Compound & Symmetry & Theory & Remark & B$_{0}$ [GPa] \\
\hline
tetragonal NbCu$_{2}$Zn$_{3}$ & P4/mmm & PET-OMat-S (machine-learned potential) & - & 121 \\
cubic B$_{4}$As$_{3}$P & P$\bar{4}$3m & LDA & - & 156 \\
Sn3Pb5O12 & P1 & MACE-MPA-0 (machine-learned potential) & - & 67 \\
rhombohedral Ca$_{2}$RuZn$_{3}$ & R$\bar{3}$m & PBEsol & - & 78 \\
Hf2Zr3Cu & P4/mmm & PET-OMat-S (machine-learned potential) & - & 94 \\
Cd5HgTe6 & P31m & Stillinger-Weber (force field) & - & 43 \\
orthorhombic Mo$_{2}$AsP & Imm2 & PBEsol & - & 220 \\
tetragonal CuAuAgIn & I$\bar{4}$m2 & HSE06 & - & 104 \\
tetragonal Ti$_{3}$W$_{2}$V & P4/mmm & SevenNet-0 (machine-learned potential) & not the ground state & 174 \\
BeZn3SeTe3 & R3m & PBEsol & - & 55 \\
hexagonal Zr$_{3}$Cd$_{3}$Cu$_{2}$ & P$\bar{6}$2m & PET-OMAD-S (machine-learned potential) & doubtful: it relaxed to a cell whose proportions differ from the given one's by over 8% & 96 \\
In8PAs6Sb & R3m & PET-OMat-S (machine-learned potential) & - & 47 \\
tetragonal Au$_{6}$Ag & P4/mmm & EAM (force field) & - & 149 \\
trigonal Cr$_{3}$Co$_{4}$Ge$_{2}$ & P$\bar{3}$m1 & PBEsol & - & 232 \\
ZrAuGe & P-6m2 & PET-OMAD-S (machine-learned potential) & - & 133 \\
tetragonal Mg$_{2}$YIr$_{2}$ & I4/mmm & PBEsol & - & 105 \\
monoclinic Ca$_{2}$ReNi$_{2}$ & C2/m & PBEsol & - & 89 \\
tetragonal CsMg$_{2}$Cd$_{2}$P$_{3}$ & P4mm & PET-OMat-S (machine-learned potential) & - & 30 \\
orthorhombic Hf$_{3}$ZrC$_{4}$ & Pmmm & PET-OMAD-S (machine-learned potential) & - & 223 \\
tetragonal CuAgCl$_{2}$ & P$\bar{4}$m2 & PBEsol & - & 47 \\
cubic NiAlAs & F$\bar{4}$3m & HSE06 & - & 132 \\
tetragonal Cu$_{8}$Ga & I4/mmm & PBEsol & - & 161 \\
tetragonal Ca$_{3}$ZnN$_{2}$O & P4/mmm & LDA & - & 109 \\
monoclinic InGaSe$_{2}$ & C2/c & PBEsol & - & 21 \\